Calculated properties

We ran PBEsol on a 3-atom Pd cluster on bare β-Si3N4(0001) (lowest form found, unreacted with the surface) (remark: the same calculation in r2SCAN+rVV10 missed its lab check; the surface is metastable, as it has a lower form) and found that its island binding energy per atom with respect to well-separated adatoms (> 0 if bound) is -0.09 eV, its energy cost of splitting off one atom as an isolated adatom is -0.16 eV, its excess energy per atom relative to the bulk metal is 0.01 eV and its per-atom atomization energy of the supported cluster, to free atoms and the bare surface is 4.43 eV.